Task: estimate the PBEsol result for WScMg2O6 [R3, #146] (R3-type order, 75% pairs of dissimilar atoms).
Answer: electronic density of states near the Fermi level (within about 0.4 eV) 0.539 states/eV per atom and E − E(R3 order, 100% unlike pairs) 4.970 meV atom⁻¹

Q: What does PBEsol give for CuKRb2Cs2Sb2 [R-3m, #166]?
A: The lowest zone-center optical phonon frequency (negative if imaginary) is 34.33 cm-1.

Q: What does r2SCAN give for GaZn2Cu5 [I4/mmm, #139] (ε_[110] = +1.2%, uniaxial)?
A: The average volume per atom is 12.3 Å^3/atom.

Task: estimate the r²SCAN0 result for GdRbSeS [P2/m, #10].
Answer: magnetic moment per atom 1.75 μB/atom